Within DFT-PBEsol, Ga2Al3As3Sb2 in Imm2 is found to have a bulk elastic modulus of 62 GPa.

Within PET-OMat-S (machine-learned potential), In3Ga2AlAs6 in P-4m2 is found to have a bulk elastic modulus of 53 GPa.